r²SCAN+rVV10 predicts that Rb5HCl4 in Immm, No. 71 has a mh* along b of 2.0 mₑ and a hole effective mass along the a axis of 3.8 mₑ.